Simulation summary

crystal  method  VBO (LiBr − Sr$_{3}$Ti$_{2}$O$_{7}$) [eV]  CBO (LiBr − Sr$_{3}$Ti$_{2}$O$_{7}$) [eV]
Sr$_{3}$Ti$_{2}$O$_{7}$(001) covered by LiBr(100)  r2SCAN+rVV10 with HSE06 band edges  0.695  3.38